Calculated properties

formula  space group  case  functional  result
WIr7  Fm-3m  -  GGA-PBEsol  density of states within about 0.4 eV of the Fermi level 0.709 states/eV per atom
Zn2NiIr2FeTa2  P-4m2, #115  neutral Zn-on-Ta antisite (Zn(Ta)), 32-atom supercell  r²SCAN  density of states within about 0.4 eV of the Fermi level 0.408 states/eV per atom; spin polarisation near the Fermi level -6.71 %; net spin moment of the cell 4.841 μB; largest spin moment on one atom 2.186 μB
Mg4Sc5Au  P4/mmm  neutral Au vacancy, 40-atom cell  HSE06  density of states within about 0.4 eV of the Fermi level 0.702 states/eV per atom
Ti-Cr-Al compound TiCrAl6  P4/mmm, #123  neutral Ti vacancy defect (v(Ti)), 32-atom supercell  HISS  density of states within about 0.4 eV of the Fermi level 0.286 states/eV per atom; spin polarisation near the Fermi level -28.02 %; net spin moment of the cell 11.87 μB; largest spin moment on one atom 3.540 μB